According to DFT-PBE, TaNb in Pm-3m, No. 221 (remark: doubtful: it includes the strain energy of another functional's geometry) has an enthalpy of mixing ΔH_mix with respect to pure Im-3m niobium and Im-3m tantalum of -0.023 meV/atom.